formula, case, theory, remark, change in spin moment of the ferromagnetic slab upon adsorption [μB per molecule]
bare (0001)-oriented cobalt surface, "ordered monolayer of the alkyne C12H5F17 (R-C≡CH → RCC* + ½ H2, R = 1H,1H,2H,2H-perfluorodecyl), coverage 2.72 molecules nm⁻², 1 per surface cell", optB88-vdW on rev-vdW-DF2 geometries, not checked against measurements; uncertain by about 0.2 μB, -1.9
bare (111)-oriented nickel surface, "ordered monolayer of the amine C10H6F17N (R-NH2 → RNH2*, R = 1H,1H,2H,2H-perfluorodecyl), coverage 2.4 molecules nm⁻², 1 per surface cell", r2SCAN+rVV10 on rev-vdW-DF2 geometries, not checked against measurements; uncertain by about 0.2 μB, -0.3